First-principles data

transition-state theory on RPBE//r²SCAN+rVV10 predicts that the reaction O-Co(C5H5)* + HCOOH → O-Co(O2CH)* + CpH (co-reactant's ligand exchange; following O-H* + CoCp2 → O-Co(C5H5)* + CpH; the grafted Co is bonded to one O and one OH of the surface) on α-cristobalite SiO2(101) with 4.9 single Si-OH groups per nm² (1.63 nm² cell) (remark: r2SCAN+rVV10 missed its lab check on barriers; a lower path may exist; a spin crossing wasn't calculated; its electronic state is in doubt; the reference surface isn't in its lowest form) has a common logarithm of the barrier-crossing frequency per free site, in s⁻¹, from the gas at 1 Torr and 100 °C of -3.4, a common logarithm of the barrier-crossing frequency per free site, in s⁻¹, from the gas at 1 Torr and 200 °C of -2.5, a common logarithm of the barrier-crossing frequency per free site, in s⁻¹, from the gas at 1 Torr and 300 °C of -1.8, a common logarithm of the barrier-crossing frequency per free site, in s⁻¹, from the gas at 1 Torr and 400 °C of -1.3, a log10 of the rate coefficient in s⁻¹ for crossing the barrier out of the adsorbed state at 100 °C of 3.7 and a log10 of the rate coefficient in s⁻¹ for crossing the barrier out of the adsorbed state at 200 °C of 5.8.